Calculated properties

formula	symmetry	case	method	remark	result
Al2B2N3P	No. 156	-	PBE+D3(BJ)	-	lattice constant a 2.646 Å; lattice constant c 14.96 Å; density 2.719 g/cm³; mean distance to the nearest neighbour 1.861 Å
ordered Sn0.25Si0.75	No. 160	+0.5% uniaxial strain along [11-20]	PBEsol	-	lattice constant a 4.035 Å; lattice constant c 19.84 Å; density 3.602 g/cm³; mean distance to the nearest neighbour 2.412 Å; shortest distance from Si to its first shell of neighbours 2.343 Å; longest distance from Si to its first shell of neighbours 2.595 Å
SrCdSn2	Amm2	-	PET-MAD-S 1.6 (machine-learned potential)	-	volume 30.8 Å³/atom
Cu2In3	No. 12	-	PBEsol+D3(BJ)	doubtful: it includes the strain energy of another functional's geometry	energy of formation 0.16 eV/atom